Calculated properties

r²SCAN+rVV10 predicts that NaP15 (sodium phosphide) (P-1, no. 2) has a bulk over shear modulus of 2.00, a longitudinal sound speed of 4.31 km/s, a transverse sound speed of 2.36 km/s, a mean sound speed of 2.63 km/s, a Debye temperature of 282 K and a minimum lattice thermal conductivity of 0.65 W/(m K).
r2SCAN meta-GGA gives BaVO2(SeO3)F (Pbca) a bulk over shear modulus of 1.81, a longitudinal sound speed of 4.17 km/s, a transverse sound speed of 2.35 km/s, a mean sound speed of 2.61 km/s, a Debye temperature of 312 K and a minimum lattice thermal conductivity of 0.79 W/(m K).
r²SCAN+U predicts that NiRhBO5 (P-1) (remark: metallic, and in good metals electrons carry most of the heat) has a bulk over shear modulus of 1.84, a longitudinal sound speed of 7.29 km/s, a transverse sound speed of 4.10 km/s, a mean sound speed of 4.56 km/s, a Debye temperature of 643 K and a minimum lattice thermal conductivity of 1.9 W/(m K).
r2SCAN meta-GGA gives the Ti-Zn compound Ti3Zn7 (C2/m, no. 12) (remark: metallic, and in good metals electrons carry most of the heat) a bulk over shear modulus of 2.12, a longitudinal sound speed of 5.12 km/s, a transverse sound speed of 2.76 km/s, a mean sound speed of 3.08 km/s, a Debye temperature of 374 K and a minimum lattice thermal conductivity of 0.99 W/(m K).